Within rev-vdW-DF2, HexSH adsorbed on bare Ru(0001) (coverage 0.99 per nm², intact) (remark: at best metastable, as a reacted form is lower in r2SCAN+rVV10) is found to have a shortest bond from adsorbate S to surface Ru of 2.32 Å.

EtSH adsorbed on bare RuAl(110) (coverage 1.00 per nm², intact) was studied in rev-vdW-DF2 (remark: at best metastable, as a reacted form is lower in r2SCAN+rVV10), where its shortest bond from adsorbate S to surface Ru equals 2.32 Å.

Within rev-vdW-DF2, MeSH adsorbed on bare RuO2(110) (coverage 0.85 per nm², intact) (remark: at best metastable, as a reacted form is lower in r2SCAN+rVV10) is found to have a shortest bond from adsorbate S to surface Ru of 2.42 Å.